At the DFT (PBEsol) level, the neutral H interstitial in Al₃As₄Ga₄P₃ (Cm) (28-atom simulation cell) (remark: doubtful) shows a total spin magnetic moment of the cell of 0.106 μ_B and a largest single-site spin moment (m_max) of 0.006 μ_B. According to HISS, Ti substituting for Y in Mg2YAg (Cmcm) (1 in 8) (remark: doubtful) has a total spin magnetic moment of the cell of 1.997 μ_B. At the r2SCAN+D3(BJ)-ATM level, a neutral In vacancy (site 1 of 3) in a sheet of In7GaSe8 (32-atom cell) (remark: doubtful) shows a total spin magnetic moment of the cell of 0.333 μ_B and a largest single-site spin moment (m_max) of 0.045 μ_B. At the rSCAN level, Au incorporated on the Te sublattice in O₃Te (R3̄c) (25% Au-doped) shows a total spin magnetic moment of the cell of 1 μ_B and a largest single-site spin moment (m_max) of 0.115 μ_B. According to LDA+U, Cr substituting for Sn (site 1 of 2) in SnS2 (R-3m) (1 in 12) (remark: doubtful: the moment doesn't fit the electron count, so bands are partly filled on this k-mesh) has a total spin magnetic moment of the cell of 2.366 μ_B and a largest single-site spin moment (m_max) of 3.128 μ_B. According to HSE06 hybrid DFT, Te incorporated on the Br sublattice in ordered Ca₂NBr₀.₅I₀.₅ (R3̄m) (1 of 4 replaced) (remark: doubtful) has a total spin magnetic moment of the cell of 0.000 μ_B and a largest single-site spin moment (m_max) of 0.000 μ_B. According to TASK, Cd incorporated on the Al sublattice in AlO₃Y (Pnma) (1 of 8 replaced) has a total spin magnetic moment of the cell of 0.999 μ_B and a largest single-site spin moment (m_max) of 0.179 μ_B. At the rev-vdW-DF2 level, Nb incorporated on the As sublattice in As₂Ge₂Te₅ (P3̄m1) (1 of 8 replaced) shows a total spin magnetic moment of the cell of 1.995 μ_B and a largest single-site spin moment (m_max) of 1.135 μ_B.